DFT results

| Crystal | Space group | Case | Functional | Remark | Result |
|---|---|---|---|---|---|
| Mo2GaC MAX phase | P63/mmc | - | AM05 | - | density of states within about 0.4 eV of the Fermi level 0.586 states/eV per atom |
| RuPtNi2Al4 | P4mm | neutral Ru vacancy, 32-atom cell | optB88-vdW | - | density of states within about 0.4 eV of the Fermi level 0.409 states/eV per atom |
| triclinic Ta₃Re₃S₁₁Cl | P1 | close pair | rMS-RPBEl | doubtful: the average over energy may be far from the value at the Fermi level itself, and can even change the other way | density of states within about 0.4 eV of the Fermi level 0.277 states/eV per atom |
| tetragonal IrIn₈O₈ | I4/mmm | - | HSE06 | - | density of states within about 0.4 eV of the Fermi level 0.199 states/eV per atom; spin polarisation near the Fermi level -58.52 %; largest spin moment on one atom 0.045 μB |
| La8Ir5Ni | I-4 | - | optB88-vdW | - | density of states within about 0.4 eV of the Fermi level 0.529 states/eV per atom |
| orthorhombic ScSe₅ | Cmcm | - | rVV10 | - | density of states within about 0.4 eV of the Fermi level 0.450 states/eV per atom |
| tetragonal BaYAu₂ | P4/mmm | - | optB88-vdW | - | density of states within about 0.4 eV of the Fermi level 0.739 states/eV per atom |
| tetragonal Cu₂STe | I-42d | - | LDA | - | density of states within about 0.4 eV of the Fermi level 0.677 states/eV per atom |
| trigonal TaSn₂S₃Se₃ | P3m1 | Se-site As (site 1 of 3), 1 in 12 | HSE06+D3(BJ) | - | density of states within about 0.4 eV of the Fermi level 0.217 states/eV per atom |
| orthorhombic Sc₂Zn₃Si | Fmmm | neutral Zn vacancy (site 2 of 2), 36-atom cell | r²SCAN | - | density of states within about 0.4 eV of the Fermi level 0.504 states/eV per atom |
| monoclinic Y₅HfP₆ | C2/m | P-site As (site 1 of 2), 1 in 18 | r²SCAN | - | density of states within about 0.4 eV of the Fermi level 0.172 states/eV per atom |
| Zr3Pt2PdZn3 | P31m | neutral N interstitial, 27-atom cell | HSE06 | - | density of states within about 0.4 eV of the Fermi level 0.470 states/eV per atom |
| orthorhombic Fr₉Bi₂Sb | Immm | - | PBEsol | - | density of states within about 0.4 eV of the Fermi level 0.582 states/eV per atom; highest zone-centre vibration of the computed cell 64.04 cm⁻¹; energy of mixing from Fr3Bi and Fr3Sb in the Fm-3m structure 0.179 meV/atom |
| ZrTaIr6 | P4/mmm | neutral Ir vacancy (site 1 of 2), 32-atom cell | LDA | - | density of states within about 0.4 eV of the Fermi level 0.626 states/eV per atom |
| Ta3Sn | Pm-3n | - | LDA | - | density of states within about 0.4 eV of the Fermi level 1.049 states/eV per atom |
| monoclinic Ti₈Nb₂CrSb₅ | C2 | Sb-site Bi (next to 2 Nb and 8 Ti), 1 in 10 | r2SCAN+rVV10+SOC | - | density of states within about 0.4 eV of the Fermi level 0.800 states/eV per atom |
| orthorhombic La₂Pd₃ZnSn₄ | C222 | Pd-site Ag (5-fold site), 1 in 9 | HSE03 | - | density of states within about 0.4 eV of the Fermi level 0.363 states/eV per atom |
| trigonal Au₇In₆Sb₂ | P-3m1 | neutral In vacancy (site 3 of 3), 45-atom cell | PBEsol | - | density of states within about 0.4 eV of the Fermi level 0.382 states/eV per atom |
| 6R-TaSe₂ | - | - | r²SCAN | - | density of states within about 0.4 eV of the Fermi level 0.530 states/eV per atom |
| AuCu2Zn | Pmm2 | - | r2SCAN+SOC | - | density of states within about 0.4 eV of the Fermi level 0.281 states/eV per atom |
| tetragonal WPd₁₂Sn₃ | P4/mmm | Pd-site Pt (site 3 of 5), 4.17% Pt | r²SCAN | - | density of states within about 0.4 eV of the Fermi level 0.495 states/eV per atom |
| orthorhombic TaNb₂Mo₃ | Cmm2 | - | HSE06 | - | density of states within about 0.4 eV of the Fermi level 0.623 states/eV per atom |
| tetragonal TiCoSi | P4/nmm | neutral Co-on-Si antisite defect, 24-atom cell | r²SCAN | - | density of states within about 0.4 eV of the Fermi level 0.742 states/eV per atom |
| IrCo3Al4 | P4/mmm | - | LDA | doubtful: the average over energy may be far from the value at the Fermi level itself, and can even change the other way | density of states within about 0.4 eV of the Fermi level 0.421 states/eV per atom |